Compound  Symmetry  Theory  Volume [Å3/atom]
ScInN2  P4/mmm  PW91  12.3